| formula | system | theory | remark | average O 1s XPS binding-energy shift (initial-state approximation, referenced to the same atoms without the defect) [eV] |
|---|---|---|---|---|
| reduced-density amorphous InGaZnO4 (ρ = 5.24 g cm⁻³) | 10 O atoms (those within 4 Å of the defect) at an O vacancy (charge +2; the missing O was bonded to 1 In, 1 Ga and 1 Zn; nearest metals In at 2.2 Å, Zn at 2.2 Å, Ga at 2.8 Å, Zn at 3.1 Å and In at 3.5 Å) | r2SCAN | not checked against measurements; a learned potential made the glass; includes a lasting rearrangement of the glass; without the cell's charged background, about 0.2 eV higher per unit of positive charge | 0.20 |